Computed values

Crystal & Symmetry & Case & Functional & Remark & Result \\
\hline
arsenopyrite-type rhodium diantimonide & - & point defect $\mathrm{Te_{Sb}}$, 4e Wyckoff site, (x, y, z) = (0.35, 0.64, 0.13) & hybrid DFT (HSE06) & - & ε(1+/0) − E$_v$ 0.12 eV; E$_c$ − ε(1+/0) 0.00 eV \\
FeCr2Te4 & C2/m & (100) surface, ending in half a plane of Cr over 2 Te & DFT (r2SCAN) & - & work function φ 5.30 eV \\
BaCu$_6$As$_2$ & P4/mmm, tetragonal & (001) face, terminated by a half layer of Ba, with As beneath & DFT (r2SCAN) & - & tensile surface stress τ averaged over in-plane directions 0.3 N/m \\
vacancy-ordered double perovskite caesium hexachloroplatinate & - & (331) face, terminated by 2 Cl, with CsCl beneath & r2SCAN+rVV10 & - & occupied surface-state level above the bulk VBM 0.29 eV; tensile surface stress τ averaged over in-plane directions 0.1 N/m \\
bixbyite indium sesquioxide & - & point defect $\mathrm{Ce_{In}}$, 24d: 0.28, 0, 0.25 & r2SCAN with HSE06 band edges & further charges may be stable & emission linewidth at room temperature for hole capture by the 0 charge state 0.52 eV \\
CdZnS$_2$ & P$\bar{4}$m2, tetragonal & (100) face, CdS-terminated, with ZnS beneath, from the bulk band edges & DFT (r2SCAN) & - & electron affinity (EA) 4.17 eV \\
vanadium(IV) sulfide & P$\bar{3}$m1, trigonal & - & r2SCAN+rVV10 & - & theoretical bandgap in the monolayer limit 0.10 eV; theoretical minimum spin-conserving direct band gap of the monolayer 0.42 eV \\
BiCuPdSe3 & P212121 & Cu vacancy & r2SCAN with HSE06 band edges & - & ε(0/1−) − E$_v$ 0.01 eV; E$_c$ − ε(0/1−) 0.99 eV \\